{"compound": "CSi7 (11-20) surface", "space_group": "R3m", "system": "film 5.5 angstroms in thickness", "method": "PET-OMat-S (machine-learned potential)", "surface energy [J/m²]": 1.03}